DFT results

Calculations on tetragonal Cs₂SbBr₅ (I4mm) with r2SCAN+rVV10 yield a DOS effective mass m_d* of the conduction band of 1.0 m_e, an effective density of states for electrons at T = 300 K of 2.5e+19 cm⁻³, an energy offset of the second conduction band from the first of 0.76 eV, a hole mass of 1.9 m_e, an effective hole mass for density of states calculations of 4.6 m_e and a VB effective density of states at 300 K of 2.4e+20 cm⁻³. With r2SCAN+U, we obtain for orthorhombic Fe₂WO₆ (Pbcn) a DOS effective mass m_d* of the conduction band of 7.8 m_e, an effective density of states for electrons at T = 300 K of 5.4e+20 cm⁻³, an energy offset of the next same-spin conduction band of 0.00 eV, a hole mass of 3.1 m_e, an effective hole mass for density of states calculations of 4.5 m_e and a VB effective density of states at 300 K of 2.4e+20 cm⁻³. With r2SCAN+rVV10, we obtain for C8H5ClN4 (P-1) a DOS effective mass m_d* of the conduction band of 5.9 m_e, an effective density of states for electrons at T = 300 K of 3.6e+20 cm⁻³, an energy offset of the second conduction band from the first of 0.03 eV, a hole mass of 2.3 m_e, an effective hole mass for density of states calculations of 5.2 m_e and a VB effective density of states at 300 K of 3e+20 cm⁻³. With r2SCAN+U, we obtain for cubic K₂Mn₂(SO₄)₃ (P2₁3) a DOS effective mass m_d* of the conduction band of 0.54 m_e, an effective density of states for electrons at T = 300 K of 1e+19 cm⁻³, an energy offset of the next same-spin conduction band of 0.29 eV, a hole mass of 39 m_e, an effective hole mass for density of states calculations of 15 m_e and a VB effective density of states at 300 K of 1.5e+21 cm⁻³.